First-principles data

1. monoclinic AlAsTe₃ [P2₁/m]: vdW-DF3-opt2 mean atomic volume 31.5 Å³ per atom